Computed values

h-boron nitride (P63/mmc), V_N–C_B, at the measured lattice, charge +1, spin 1/2, about C2v symmetry, nucleus: B with 3 N at 1.42 to 1.48 Å, 2.42 Å from the atom with the most spin, mean of 2 alike | HSE06 (remark: in a test radical the isotropic part was over 25% off the all-electron value) | ¹¹B Fermi contact term A_iso: 26.0 MHz | ¹¹B anisotropic hyperfine constant b (A∥ = a + 2b): 3.09 MHz